First-principles data

Calculations on Zr3ZnN (space group Pm-3m) with MS1 yield a D(E) averaged from about 0.2 eV below to about 0.2 eV above E_F of 0.502 states/eV per atom.

Calculations on anti-ThCr2Si2-type Er2BiO2 (space group I4/mmm) with AM05+U yield a D(E) averaged from about 0.2 eV below to about 0.2 eV above E_F of 1.914 states/eV per atom, a spin polarisation near the Fermi level of -89.99 % and a largest local spin magnetic moment μ_spin of 2.682 μ_B.

Calculations on B2 rhodium aluminide (-1% biaxial strain in the (110) plane) with GW (G₀W₀@PBEsol) yield a D(E) averaged from about 0.2 eV below to about 0.2 eV above E_F of 0.228 states/eV per atom and an average band velocity magnitude at E_F of 5.815 10⁵ m/s.

Calculations on LaIrAs (space group I41md, #109) (+2% biaxial strain in the (100) plane) with vdW-DF-C09 yield a D(E) averaged from about 0.2 eV below to about 0.2 eV above E_F of 0.586 states/eV per atom.

With DFT-LDA, we obtain for L12 Fe3Pt (-3% biaxial strain in the (111) plane) a D(E) averaged from about 0.2 eV below to about 0.2 eV above E_F of 1.389 states/eV per atom, an average band velocity magnitude at E_F of 3.844 10⁵ m/s, a largest local spin magnetic moment μ_spin of 0.000 μ_B and a spin polarisation near the Fermi level of -23.94 %. As measured, unstrained Fe3Pt (Cu3Au type, Pm-3m) has an ordered moment of 2.7 μB (for Fe, 4.2 K, atomically ordered).

Calculations on WNbS3Te (space group P3m1) with PBEsol+SOC yield a D(E) averaged from about 0.2 eV below to about 0.2 eV above E_F of 0.505 states/eV per atom.

Calculations on TaVTi4Ga2 (space group I4/mmm, #139) (+2% biaxial strain in the (001) plane) with r²SCAN yield a D(E) averaged from about 0.2 eV below to about 0.2 eV above E_F of 0.903 states/eV per atom, a spin polarisation near the Fermi level of -27.74 %, a largest local spin magnetic moment μ_spin of 2.155 μ_B, a strain energy E_s of 3.515 meV/atom and an avg. in-plane stress (+ = tension) of 1.892 GPa.

With rSCAN, we obtain for Ta3W2Mo (space group P4/mmm) a D(E) averaged from about 0.2 eV below to about 0.2 eV above E_F of 0.729 states/eV per atom.

With r²SCAN, we obtain for MoPtAl2 (space group P4/mmm, #123) (on the lattice of MoCuAl2) a D(E) averaged from about 0.2 eV below to about 0.2 eV above E_F of 0.647 states/eV per atom and an average band velocity magnitude at E_F of 3.066 10⁵ m/s.

With HSE, we obtain for niobium monosulfide (NbS) (space group P-6m2, #187) a D(E) averaged from about 0.2 eV below to about 0.2 eV above E_F of 0.485 states/eV per atom and an average band velocity magnitude at E_F of 7.429 10⁵ m/s.

Calculations on ZrNi2Cu3 (space group P6/mmm, #191) with HSE03 yield a D(E) averaged from about 0.2 eV below to about 0.2 eV above E_F of 0.424 states/eV per atom.

With HISS, we obtain for MoRh (space group P2/m, #10) (on the lattice of NbRh) a D(E) averaged from about 0.2 eV below to about 0.2 eV above E_F of 0.573 states/eV per atom.